1. Y2NiSi (Amm2, orthorhombic): r2SCAN ε_2^inter(3 eV) 8.2, ε_2^inter(5 eV) 7.6
2. YSc4Zn5 (P4/mmm, tetragonal): r2SCAN ε_2^inter(3 eV) 13, ε_2^inter(5 eV) 6.6
3. Ca3Pd (Cmcm, orthorhombic): r2SCAN ε_2^inter(0.5 eV) 79, ε_2^inter(0.75 eV) 52, ε_2^inter(1 eV) 31, ε_2^inter(1.25 eV) 19, ε_2^inter(1.5 eV) 12, ε_2^inter(2 eV) 5.7
4. Mo2Rh3Ir3 (Amm2, orthorhombic): r2SCAN ε_2^inter(0.5 eV) 79, ε_2^inter(0.75 eV) 63, ε_2^inter(1 eV) 49, ε_2^inter(1.25 eV) 41, ε_2^inter(1.5 eV) 45, ε_2^inter(2 eV) 50
5. Sc4AsSe2 (Cmcm, orthorhombic): r2SCAN ε_2^inter(3 eV) 5.4, ε_2^inter(5 eV) 7.6
6. Sr2Rh2Zn15 (R-3m, rhombohedral): r2SCAN ε_2^inter(3 eV) 11, ε_2^inter(5 eV) 5.4
7. Pd6SnB2 (C2/m): r2SCAN ε_2^inter(3 eV) 9.7, ε_2^inter(5 eV) 7.9
8. Ca2Rh5AgB2 (P4/mbm, tetragonal): r2SCAN ε_2^inter(0.5 eV) 37, ε_2^inter(0.75 eV) 29, ε_2^inter(1 eV) 28, ε_2^inter(1.25 eV) 25, ε_2^inter(1.5 eV) 25, ε_2^inter(2 eV) 21
9. CaTa6C3S6 (C2/m, monoclinic): r2SCAN ε_2^inter(0.5 eV) 11, ε_2^inter(0.75 eV) 13, ε_2^inter(1 eV) 7.6, ε_2^inter(1.25 eV) 3.0, ε_2^inter(1.5 eV) 1.9, ε_2^inter(2 eV) 3.2
10. Mg3IrAl3Si2 (P-62m, hexagonal): r2SCAN ε_2^inter(3 eV) 22, ε_2^inter(5 eV) 9.3
11. V2CrNi (P4/mmm, tetragonal): r2SCAN ε_2^inter(3 eV) 29, ε_2^inter(5 eV) 11
12. Y6Zn2In (Immm): r2SCAN ε_2^inter(0.5 eV) 67, ε_2^inter(0.75 eV) 43, ε_2^inter(1 eV) 33, ε_2^inter(1.25 eV) 31, ε_2^inter(1.5 eV) 27, ε_2^inter(2 eV) 13
13. CrFeAs (P-62m): r2SCAN ε_2^inter(3 eV) 14, ε_2^inter(5 eV) 9.9
14. Nb10Ge6C (P-31m, trigonal): r2SCAN ε_2^inter(3 eV) 15, ε_2^inter(5 eV) 13
15. SrLa2Si6 (P6/mmm, hexagonal): r2SCAN ε_2^inter(0.5 eV) 75, ε_2^inter(0.75 eV) 47, ε_2^inter(1 eV) 37, ε_2^inter(1.25 eV) 33, ε_2^inter(1.5 eV) 19, ε_2^inter(2 eV) 9.8
16. Nb5Ir4Ga (P4/mmm, tetragonal): r2SCAN ε_2^inter(0.5 eV) 69, ε_2^inter(0.75 eV) 39, ε_2^inter(1 eV) 19, ε_2^inter(1.25 eV) 16, ε_2^inter(1.5 eV) 16, ε_2^inter(2 eV) 29
17. Ba4Zn3Bi8 (P-4m2, tetragonal): r²SCAN+rVV10 ε_2^inter(0.5 eV) 32, ε_2^inter(0.75 eV) 8.6, ε_2^inter(1 eV) 4.6, ε_2^inter(1.25 eV) 3.8, ε_2^inter(1.5 eV) 4.0, ε_2^inter(2 eV) 6.7
18. SnTa3S8 (P63mc): r2SCAN ε_2^inter(0.5 eV) 22, ε_2^inter(0.75 eV) 17, ε_2^inter(1 eV) 9.8, ε_2^inter(1.25 eV) 10, ε_2^inter(1.5 eV) 12, ε_2^inter(2 eV) 8.2
19. A15 Mo3Ge: r2SCAN ε_2^inter(3 eV) 24, ε_2^inter(5 eV) 11
20. Fr2EuF4 (I4/mmm, tetragonal): r2SCAN ε_2^inter(0.5 eV) 0.10, ε_2^inter(0.75 eV) 0.08, ε_2^inter(1 eV) 0.08, ε_2^inter(1.25 eV) 0.11, ε_2^inter(1.5 eV) 0.19, ε_2^inter(2 eV) 0.37
21. LaAg3Ga2 (Cmmm, orthorhombic): r2SCAN ε_2^inter(3 eV) 9.6, ε_2^inter(5 eV) 6.5
22. TiVNi6 (P-6m2, hexagonal): r2SCAN ε_2^inter(3 eV) 22, ε_2^inter(5 eV) 7.8
23. Ba3Au2Zn (P4/mmm, tetragonal): r2SCAN ε_2^inter(0.5 eV) 46, ε_2^inter(0.75 eV) 12, ε_2^inter(1 eV) 9.1, ε_2^inter(1.25 eV) 10, ε_2^inter(1.5 eV) 10, ε_2^inter(2 eV) 6.5
24. ScIn2 (I41/amd, tetragonal): r2SCAN ε_2^inter(0.5 eV) 89, ε_2^inter(0.75 eV) 55, ε_2^inter(1 eV) 37, ε_2^inter(1.25 eV) 30, ε_2^inter(1.5 eV) 33, ε_2^inter(2 eV) 25